Calculated properties

r2SCAN meta-GGA predicts that an O vacancy near the interface of amorphous HfO2 on amorphous Al2O3 (1.9 Å into the amorphous Al2O3 from interface 2, at a site bonded to 3 Al + 1 Hf) (remark: one site in one model; a nearby site is lower; a lower state of another sort isn't counted; not converged with the cell's size; a lower structure may be missing; the same calculation in HSE06 missed its lab check) has a transition level above valence band of amorphous HfO2 (+2/0) of 3.02 eV.
HISS predicts that hydrogen interstitial near the heterointerface of an amorphous HfO2 film on amorphous SiO2 (within amorphous SiO2, 2.3 Å off interface 2, attached to 1 O in charge state q = +1, to 1 Si in charge state q = -1) (remark: one site in one model; a metastable level in HSE06; includes a wider rearrangement of the stack; the H stays a proton, with its electrons on the stack's own atoms; its depth differs with its charge; the same calculation in HSE06 missed its lab check) has a transition level above valence band of amorphous HfO2 (+1/0) of 5.71 eV.